According to r2SCAN+U, LaVO3 (space group Pnma) has a calculated energy band gap of 1.4 eV. Experiment gives it an optical gap of 1.0 eV (perovskite, approximate value).
According to band alignment (HSE06, as a correction to r2SCAN), the Sc2HfO5(110) surface (space group Cmcm, orthorhombic) (against: GaAs) has a HSE06 CBO vs. GaAs of 3.21 eV, a valence-band discontinuity ΔEv seen by holes from GaAs (HSE06 hybrid functional) of 2.02 eV and a HSE06 barrier min(Φe, Φh) for injection from GaAs at the most stable surface of 2.02 eV.
At the r2SCAN meta-GGA level, the (131) surface of PrNiGe2 (space group Cmcm) (no spin) shows a work function of 3.9 eV.
According to the study of adsorption in HSE06 (starting from r2SCAN's structures), the Ca2Zr3O8(100) surface (space group C2/m, monoclinic) has an adsorption energy E_ads of F at the HSE06 level of 1.96 eV.
At the r2SCAN+rVV10 level, Cu9Sn6Sb2 (space group P-3m1, trigonal) shows a bulk modulus of 93 GPa.
At the r2SCAN meta-GGA level, the Pd5AuSn2(112) surface (space group P4/mmm, tetragonal) (slab: large) shows an E_ads(H) from r2SCAN of -0.60 eV, an E_ads(S) from r2SCAN of -0.76 eV and a r²SCAN adsorption energy difference ΔE_H* − ΔE_S* of 0.16 eV.
According to r2SCAN meta-GGA, PaMnGe (space group Pnma, orthorhombic) has a bulk modulus of 100 GPa.
At the r2SCAN+rVV10 level, the (10-14) surface of TlScTe2 (space group R-3m) shows a γ_surf of 0.4 J m-2.
According to r2SCAN+rVV10, CsIr2B2 (space group Fddd, orthorhombic) has a total magnetic moment per atom of 0.0 Bohr magnetons per atom.
At the r2SCAN meta-GGA level, HfTa3SiB3O16 (space group P-4m2, tetragonal) shows a V/N of 9 Å^3/atom.
At the r2SCAN meta-GGA level, Nb5ZnGa3 (space group P6_3/mcm, hexagonal) shows a shear modulus μ of 87 GPa and an elastic modulus (E) of 224 GPa.
According to r2SCAN meta-GGA, Gd8IrTa7O32 (space group C2, monoclinic) (remark: the magnetic order is undecided) has a site magnetic moment (max.) of 6.87 μ_B, a μ0M of 0.50 T and a min(E_non-FM) − EFM of -4 meV per magnetic atom.
According to RPBE, the Eu3Pt2(10-11) surface (space group R-3, rhombohedral) (remark: on (10−11), nearest to Eu and Pt) has a dissociation barrier of adsorbed N2 (RPBE) of 1.86 eV, a dissociative adsorption barrier of gas-phase N2 (RPBE) of 1.51 eV, an E_ads(dissociated N2, adjacent fragments, RPBE) of 0.19 eV and a RPBE energy of the N2 dissociation transition state relative to the gas-phase molecule and clean surface of 1.51 eV.
According to r2SCAN+U+rVV10, CrRuCl6 (space group R3, rhombohedral) has a V/N of 22 Å^3/atom.
At the HSE06 hybrid DFT level, Bi(SO3)F (space group P2_1/m, monoclinic) shows a calculated energy band gap of 4.9 eV.
At the RPBE level, LiSrAs (space group Pnma, orthorhombic) shows a NH adsorption energy (RPBE) of 0.90 eV.
At the r2SCAN meta-GGA level, TlLa4AlTiTa4O20 (space group P21) shows a bulk modulus of 142 GPa.
At the r2SCAN meta-GGA level, the ThCo2Si2(001) surface (space group I4/mmm, tetragonal) shows a r2SCAN molecular adsorption energy of CH4 of -0.13 eV.
According to r2SCAN meta-GGA, Fe6Si2P (space group P-62m) has a crystallographic density Dx of 6.89 g/cm³, a decomposition energy ΔEd (compound minus competing phases) of 11 meV atom⁻¹, a cohesive energy of 4.79 eV per atom and an electronic density of states at the Fermi level N(EF) of 0.49 per eV per atom.
At the r2SCAN meta-GGA level, LuMnSi2 (space group C2/m, monoclinic) shows a site magnetic moment (max.) of 2.38 μ_B, a μ0M of 0.00 T, a modulus of the electron spin polarization P(EF) of 0.00 % and a min(E_non-FM) − EFM of -58 meV per magnetic atom.
At the r2SCAN meta-GGA level, Sr2ZnSi (space group P2_1/m, monoclinic) shows a total magnetic moment per atom of 0.0 Bohr magnetons per atom.
According to DFT-LDA, LaOs (space group P6_3/mmc, hexagonal) has a shear modulus μ of 32 GPa and an elastic modulus (E) of 87 GPa.
At the r2SCAN meta-GGA level, SrNd3Al2O7N (space group Amm2) shows a crystallographic density Dx of 6.74 g/cm³ and a decomposition energy ΔEd (compound minus competing phases) of 11 meV atom⁻¹.
According to HSE06 hybrid DFT, BaPb3O4 (space group P-62c, hexagonal) has a calculated energy band gap of 2.9 eV.